DFT results

| Compound | Case | Functional | Arsenic-75 quadrupolar coupling constant CQ [MHz] | EFG asymmetry parameter η | N↑ − N↓ in the atom's Voronoi cell [electrons] | net s-electron spin within the atom's projector augmented-wave sphere [electrons] | Site-projected net spin of p character (PAW sphere) [electrons] |
|---|---|---|---|---|---|---|---|
| GaAs (gallium arsenide) | Ga-on-As antisite defect, charge -1, spin 1/2, about C3v symmetry, nucleus: As with 4 Ga at 2.44 to 2.48 Å, 3.95 Å from the atom with the most spin, mean of 3 alike | HSE06 | -16.6 | 0.36 | 0.035 | 0.002 | 0.019 |